Relaxed structures from a DFT study of the step F* + SiF3* → SiF4 (earlier: SiF4 dissociates at its bond to F) on bare Ir(111)

They can include metastable forms, forms that only their symmetry keeps from distorting, and reference structures, such as a clean host or a free molecule. Many lattices were held, and may come from another functional. Learned potentials proposed many of the starting structures, and made any amorphous part.

A slab (4 F, 64 Ir and 1 Si atoms), relaxed in r2SCAN+rVV10 with the first 32 atoms held:
69
Lattice="10.8437 0 0 -5.4218 9.3909 0 0 0 20" pbc="T T F"
Ir 0 1.565 4.75
Ir 2.711 1.565 4.75
Ir 5.422 1.565 4.75
Ir 8.133 1.565 4.75
Ir -1.355 3.913 4.75
Ir 1.355 3.913 4.75
Ir 4.066 3.913 4.75
Ir 6.777 3.913 4.75
Ir -2.711 6.261 4.75
Ir 0 6.261 4.75
Ir 2.711 6.261 4.75
Ir 5.422 6.261 4.75
Ir -4.066 8.608 4.75
Ir -1.355 8.608 4.75
Ir 1.355 8.608 4.75
Ir 4.066 8.608 4.75
Ir 1.355 0.783 6.963
Ir 4.066 0.783 6.963
Ir 6.777 0.783 6.963
Ir 9.488 0.783 6.963
Ir 0 3.13 6.963
Ir 2.711 3.13 6.963
Ir 5.422 3.13 6.963
Ir 8.133 3.13 6.963
Ir -1.356 5.478 6.963
Ir 1.355 5.478 6.963
Ir 4.066 5.478 6.963
Ir 6.777 5.478 6.963
Ir -2.711 7.826 6.963
Ir 0 7.826 6.963
Ir 2.711 7.826 6.963
Ir 5.422 7.826 6.963
Ir -1.348 2.346 9.154
Ir 6.781 2.344 9.153
Ir 1.363 2.364 9.183
Ir 4.067 2.355 9.163
Ir -2.702 4.693 9.153
Ir 0.023 4.688 9.188
Ir 2.705 4.694 9.191
Ir 5.42 4.695 9.15
Ir -1.34 7.034 9.161
Ir 1.366 7.036 9.162
Ir 4.068 7.033 9.154
Ir 6.776 7.037 9.155
Ir -2.708 9.39 9.151
Ir 0.009 9.384 9.158
Ir 2.716 9.382 9.155
Ir 5.422 9.382 9.157
Ir -0.009 1.547 11.33
Ir 2.731 1.54 11.334
Ir 5.429 1.562 11.34
Ir 8.137 1.565 11.337
Ir -1.377 3.905 11.334
Ir 4.1 3.9 11.337
Ir 6.783 3.911 11.336
Ir -2.709 6.259 11.337
Ir -0.015 6.282 11.34
Ir 5.441 6.259 11.337
Ir -4.061 8.607 11.339
Ir -1.357 8.607 11.339
Ir 1.353 8.621 11.339
Ir 4.079 8.616 11.339
Ir 1.357 3.901 11.396
Ir 2.722 6.28 11.425
F 1.307 3.854 13.351
Si 2.802 6.407 13.751
F 3.58 7.721 14.23
F 3.587 5.219 14.446
F 1.384 6.521 14.447

A slab (4 F, 64 Ir and 1 Si atoms), relaxed in rev-vdW-DF2 with the first 32 atoms held:
69
Lattice="10.8437 0 0 -5.4218 9.3909 0 0 0 20" pbc="T T F"
Ir 0 1.565 4.75
Ir 2.711 1.565 4.75
Ir 5.422 1.565 4.75
Ir 8.133 1.565 4.75
Ir -1.355 3.913 4.75
Ir 1.355 3.913 4.75
Ir 4.066 3.913 4.75
Ir 6.777 3.913 4.75
Ir -2.711 6.261 4.75
Ir 0 6.261 4.75
Ir 2.711 6.261 4.75
Ir 5.422 6.261 4.75
Ir -4.066 8.608 4.75
Ir -1.355 8.608 4.75
Ir 1.355 8.608 4.75
Ir 4.066 8.608 4.75
Ir 1.355 0.783 6.963
Ir 4.066 0.783 6.963
Ir 6.777 0.783 6.963
Ir 9.488 0.783 6.963
Ir 0 3.13 6.963
Ir 2.711 3.13 6.963
Ir 5.422 3.13 6.963
Ir 8.133 3.13 6.963
Ir -1.356 5.478 6.963
Ir 1.355 5.478 6.963
Ir 4.066 5.478 6.963
Ir 6.777 5.478 6.963
Ir -2.711 7.826 6.963
Ir 0 7.826 6.963
Ir 2.711 7.826 6.963
Ir 5.422 7.826 6.963
Ir -1.35 2.346 9.168
Ir 6.78 2.345 9.168
Ir 1.361 2.363 9.197
Ir 4.067 2.354 9.177
Ir -2.704 4.694 9.167
Ir 0.021 4.688 9.201
Ir 2.704 4.695 9.209
Ir 5.42 4.695 9.165
Ir -1.343 7.035 9.175
Ir 1.366 7.036 9.178
Ir 4.066 7.034 9.17
Ir 6.776 7.038 9.17
Ir -2.708 9.389 9.166
Ir 0.007 9.385 9.173
Ir 2.715 9.383 9.17
Ir 5.422 9.383 9.171
Ir -0.01 1.548 11.359
Ir 2.728 1.542 11.363
Ir 5.427 1.562 11.369
Ir 8.135 1.566 11.366
Ir -1.378 3.905 11.363
Ir 1.354 3.901 11.427
Ir 4.097 3.901 11.367
Ir 6.781 3.911 11.366
Ir -2.711 6.26 11.367
Ir -0.016 6.281 11.367
Ir 5.439 6.258 11.365
Ir -4.063 8.607 11.368
Ir -1.358 8.607 11.369
Ir 1.352 8.621 11.368
Ir 4.076 8.616 11.366
Ir 2.72 6.279 11.456
F 1.307 3.843 13.393
Si 2.813 6.421 13.799
F 3.597 7.753 14.272
F 3.611 5.225 14.5
F 1.381 6.535 14.506

A slab (4 F, 64 Ir and 1 Si atoms), relaxed in PBEsol with the first 32 atoms held:
69
Lattice="10.8437 0 0 -5.4218 9.3909 0 0 0 20" pbc="T T F"
Ir 0 1.565 4.75
Ir 2.711 1.565 4.75
Ir 5.422 1.565 4.75
Ir 8.133 1.565 4.75
Ir -1.355 3.913 4.75
Ir 1.355 3.913 4.75
Ir 4.066 3.913 4.75
Ir 6.777 3.913 4.75
Ir -2.711 6.261 4.75
Ir 0 6.261 4.75
Ir 2.711 6.261 4.75
Ir 5.422 6.261 4.75
Ir -4.066 8.608 4.75
Ir -1.355 8.608 4.75
Ir 1.355 8.608 4.75
Ir 4.066 8.608 4.75
Ir 1.355 0.783 6.963
Ir 4.066 0.783 6.963
Ir 6.777 0.783 6.963
Ir 9.488 0.783 6.963
Ir 0 3.13 6.963
Ir 2.711 3.13 6.963
Ir 5.422 3.13 6.963
Ir 8.133 3.13 6.963
Ir -1.356 5.478 6.963
Ir 1.355 5.478 6.963
Ir 4.066 5.478 6.963
Ir 6.777 5.478 6.963
Ir -2.711 7.826 6.963
Ir 0 7.826 6.963
Ir 2.711 7.826 6.963
Ir 5.422 7.826 6.963
Ir 2.713 -0.001 9.137
Ir -1.35 2.346 9.14
Ir 6.78 2.345 9.139
Ir 4.067 2.355 9.148
Ir -2.704 4.694 9.139
Ir 5.419 4.695 9.138
Ir -1.342 7.035 9.146
Ir 4.067 7.034 9.143
Ir 6.775 7.038 9.141
Ir 0.008 9.385 9.144
Ir 2.715 9.383 9.142
Ir 5.421 9.383 9.143
Ir 1.362 2.366 9.17
Ir 0.023 4.687 9.175
Ir 2.702 4.693 9.181
Ir 1.365 7.037 9.15
Ir -0.011 1.547 11.304
Ir 2.73 1.54 11.308
Ir 5.428 1.562 11.313
Ir 8.136 1.566 11.311
Ir -1.379 3.905 11.309
Ir 4.101 3.899 11.312
Ir 6.782 3.911 11.311
Ir -2.71 6.26 11.311
Ir -0.018 6.283 11.314
Ir 5.441 6.258 11.312
Ir -4.062 8.608 11.312
Ir -1.358 8.607 11.313
Ir 1.352 8.622 11.314
Ir 4.077 8.616 11.315
Ir 1.355 3.9 11.375
Ir 2.721 6.28 11.39
F 1.315 3.855 13.32
Si 2.814 6.425 13.723
F 3.596 7.75 14.198
F 3.606 5.233 14.428
F 1.39 6.537 14.433
